Simulation summary

According to r²SCAN, RbKCO₃ (space group C2/c) has an electron mass (at 3° from c) of 0.45 m_e, an electron mass (at 3° from the normal to the bc plane) of 0.62 m_e and an electron mass (along b) of 0.63 m_e.
According to r²SCAN, Ti₅RhIr₄ (space group P4/mmm) has a mean Bader basin volume (Ti) of 9.0 Å³, a mean Bader basin volume (Rh) of 19.6 Å³ and a mean Bader basin volume (Ir) of 20.9 Å³.
According to r²SCAN, Mn₂IrPt₉ (space group P4/mmm) has a calculated band gap of 0.0 eV.
At the r²SCAN level, DyAl₃ (space group R3̄m) shows a shear modulus of 57.3 GPa, a Young's modulus of 138 GPa, a Poisson ratio of 0.21, a density of 5.27 g/cm³, a hydrostatic bulk modulus of 77.5 GPa and a universal anisotropy index of 0.37. In experiments on DyAl3 (phase not stated), the density is 5.267 g/cm³ (X-ray density).